When Sn4Cd4Ca3 [#71] is calculated with r2SCAN+rVV10, the elongation of the equilibrium crystal habit is 1.06, the flatness of the crystal's equilibrium form is 1.085, the percentage area of the main crystallographic form in the equilibrium habit is 34 %, the Wulff-shape surface energy Σγ_hkl A_hkl/ΣA_hkl is 0.74 J m-2, the 5 nm particle formation energy is -0.309 eV/atom and the Wadell sphericity of the Wulff polyhedron is 0.96.
When HgAg2Ca2 [#12] is calculated with r2SCAN+rVV10, the elongation of the equilibrium crystal habit is 1.02, the flatness of the crystal's equilibrium form is 1.05, the percentage area of the main crystallographic form in the equilibrium habit is 22 %, the Wulff-shape surface energy Σγ_hkl A_hkl/ΣA_hkl is 0.884 J m-2, the 5 nm particle formation energy is -0.212 eV/atom and the Wadell sphericity of the Wulff polyhedron is 0.96.